Compound  Symmetry  Case  Theory  Remark  Result
Ga3ZnY  I4mm  (100) surface plane, d_slab = 12.5 Å  DFT (PBEsol)  -  surface formation energy 0.87 J/m²
SiGe3O8  Cc  -  HSE06 hybrid DFT  -  theoretical bandgap 5.63 eV
Ag7Pt3  -  thin (110)-oriented layer, film thickness ~9 Å, {111}-oriented with respect to the parent cubic axes, Hg in place of the outermost Ag  DFT-LDA  -  theoretical bandgap 0.00 eV
Bi2ScNaO6  R3  Te_Bi center (site 1 of 2), sublattice concentration 1/8  DFT (PBEsol)  -  substitution energy E_sub -0.61 eV
Ir3ZrB4  P6_3/m  O_B center (6-fold site), sublattice concentration 1/16  r²SCAN+D3(BJ)  -  substitution energy E_sub 0.49 eV
V2Ti3C5  -  thin (010)-oriented layer, thickness of about 8 Å, with substitution of the outermost Ti by Cr  HSE06 hybrid DFT  -  magnetic moment per atom 0.28 μB/atom
WNi3Ru  Cm  -  DFT (PBEsol)  -  cell volume per atom 12.0 Å³/atom
SrMgHfPt2  I-4m2  (100) surface, 4.3 Å film  HISS+SOC  doubtful: it includes the strain energy of another functional's geometry  surface formation energy 1.16 J/m²
NbTaTi2C4  I4/mmm  neutral V_C center (next to 1 Nb, 1 Ta and 4 Ti), 32 atoms per supercell, pure elements as reference  optB88-vdW  doubtful: it includes the strain energy of another functional's geometry  defect formation energy 0.84 eV
Ag2LiSbS4  I-4  neutral V_Ag center (site 2 of 2), periodic cell with 32 atoms  HSE06 hybrid DFT  doubtful: a missing or small moment may come from starting with too little spin, or none  theoretical widest band gap in the vicinity of the Fermi level 2.008 eV; theoretical E_LUMO − E_HOMO 0.000 eV
W3Nb4  R-3m  (0001) surface plane, d_slab = 19.4 Å  r²SCAN+SOC  -  surface formation energy 3.33 J/m²
BiMnSe2Br  -  thin (001)-oriented layer, thickness of about 13 Å, with substitution of the outermost Bi by In  r2SCAN meta-GGA  -  magnetic moment per atom 0.80 μB/atom